Within r2SCAN+U, CaF2 (calcium fluoride) [No. 136] is found to have a formation energy of -4.2 eV per atom. Experiment gives CaF2 (Fm-3m) a formation enthalpy of -1219.6 kJ/mol.

Within r2SCAN meta-GGA, Zr2O [No. 38] (no spin) is found to have a volume of 17 Å³ per atom.

TiVO3 [R3c] was studied in HSE06 hybrid DFT, where its formation energy equals -3.0 eV per atom.

Within r2SCAN+rVV10, Ag5SbPON [No. 1] is found to have a volume of 17 Å³ per atom.